Calculated properties

| Crystal | Method | Remark | Energy change on segregation from the lowest-energy site in bulk Ir (negative if energetically favourable) [eV] |
|---|---|---|---|
| Ti diffusion along the Σ7 (321)[-111] symmetric tilt grain boundary in fcc Ir | r2SCAN | this method missed its lab check | -0.03 |